At the r²SCAN level, InZn6Y2 (P-3m1, no. 164) shows a formation energy of -0.4 eV/atom. At the PET-OMAD-S (machine-learned potential) level, La2SbSe (R-3m) shows a formation energy of -1.5 eV/atom. At the r²SCAN level, TlIn3P2Bi2 (C2, no. 5) shows a formation energy of -0.1 eV/atom. According to r²SCAN, TiHf3N (Pm-3m, no. 221) has a formation energy of -0.8 eV/atom. At the PET-OMAD-S (machine-learned potential) level, ScLi2Sb (P4/mmm) shows a formation energy of -0.6 eV/atom. At the BEEF-vdW level, MgNaSb (P4/nmm, no. 129) shows a formation energy of -0.5 eV/atom. According to GGA-PBEsol, Na3HF2 (P-3m1, no. 164) has a formation energy of -1.9 eV/atom. According to PET-OMat-S (machine-learned potential), In2ZrSi (I4/mmm, no. 139) has a formation energy of -0.2 eV/atom. According to mBEEF, TaV4CN4 (P3m1) (remark: doubtful: it includes the strain energy of another functional's geometry) has a formation energy of -1.0 eV/atom. At the GGA-PBEsol level, AlGeSi6 (R3, no. 146) shows a formation energy of 0.2 eV/atom. At the MACE-MPA-0 (machine-learned potential) level, Bi2ScYO8 (P2, no. 3) shows a formation energy of -2.1 eV/atom. According to MACE-MPA-0 (machine-learned potential), Al6TiZr (P4/mmm, no. 123) has a formation energy of -0.4 eV/atom. At the r²SCAN level, BiZnSrNa (F-43m, no. 216) shows a formation energy of -0.5 eV/atom. According to WC, Ca3Zn2Ga (P4/mmm) has a formation energy of -0.3 eV/atom. At the HSE level, In2RhY (Cmcm, no. 63) shows a formation energy of -0.8 eV/atom. According to GGA-PBEsol, PbCa2SrSe4 (P2/m, no. 10) has a formation energy of -1.7 eV/atom. At the AM05 level, Hf2WIn (P4/mmm) shows a formation energy of -0.1 eV/atom. At the r²SCAN level, Ag2La2O5 (C2/m, no. 12) shows a formation energy of -2.1 eV/atom. According to r²SCAN, Mn2N (Pnnm, no. 58) has a formation energy of -0.4 eV/atom. According to r²SCAN, BiInNa2 (Cmcm, no. 63) has a formation energy of -0.3 eV/atom. At the PET-OMat-S (machine-learned potential) level, MoWNbTa (P4mm, no. 99) shows a formation energy of -0.1 eV/atom. According to HSE, Ga4BP5 (R3m, no. 160) has a formation energy of -0.3 eV/atom. At the AM05 level, CaRbSbCl6 (P312, no. 149) shows a formation energy of -1.6 eV/atom. At the r²SCAN level, Be5Se2Te3 (I-4m2, no. 119) shows a formation energy of -0.6 eV/atom.